Calculated properties

Calculations on a 2D sheet of monoclinic ZrSSe (P2/m) (thickness of 2 layers) with r²SCAN+rVV10 yield an orientationally averaged effective hole mass (harmonic average) of 0.217 m0.